Computed values

Crystal  Symmetry  System  Functional  Remark  Result  experimental value
Nb5Fe  P4/mmm  -0.8% biaxial strain in the (001) plane  DFT-PBEsol  without LO-TO splitting  highest optical phonon frequency at Γ 252 cm-1  -
orthorhombic-I hafnia  Pbca  -  DFT-r2SCAN  -  static dielectric constant 20.7  HfO2 (phase not stated): static permittivity = 25 (bulk value)
In1 P1 S3  C2/m  -  PET-OMAD-S+D3(BJ) (machine-learned potential)  -  formation energy -0.33 eV atom⁻¹  -
CV2  P-3m1  -  DFT-HSE06  -  density of states within about 0.2 eV of the Fermi energy 0.317 states/eV per atom  -